Simulation summary

Compound; Symmetry; Method; Result
strontium iron nitride Sr8Fe3N8; C2/m; r²SCAN; formation energy -0.8 eV/atom
ScGeO; P4/nmm; r²SCAN; "shear modulus 51.0 GPa; Young's modulus 132 GPa; Poisson ratio 0.30; density 4.73 g/cm³; hydrostatic bulk modulus 107 GPa; universal anisotropy index 2.6"
FePd6Cu2; Fmmm; r²SCAN; bulk modulus 178 GPa
Cu2PdSe4; Imma; r²SCAN; "plasma frequency 2.97 eV; rms Fermi velocity 3.38 ×10⁵ m/s; resistivity times mean free path 19.9 ×10⁻¹⁶ Ω m²; lowest plasma frequency 2.54 eV; highest plasma frequency 3.32 eV; resistivity times mean free path along best axis 16.6 ×10⁻¹⁶ Ω m²"